First-principles data

HISS run on Mg2Ga2S5 (#164), freestanding sheet, 2L finished: mean electron effective mass = 0.20 m_e
MACE-MPA-0+D3(BJ) (machine-learned potential) run on Ga7AlP4As4 (#156) finished: elastic constant C44 = 32.04 GPa, Poisson's ratio (Hill average) = 0.301, Vickers hardness (empirical estimate) = 5.753 GPa